Simulation summary

Crystal & System & Method & Remark & Mean F-Nb ICOHP for added F bonded to 2 Nb [eV] & Average covalent bond order ICOBI between F and Nb for newly added F bonded to 2 Nb \\
\hline
initially clean NbN(100) with 10.3 nm⁻² of N replaced, each by 3 F & cell area 0.78 nm² & r2SCAN+rVV10 & a rebuilt layer, which a real surface needn't reach; from a provisional projection; the slab may be too thin & -3.43 & 0.38 \\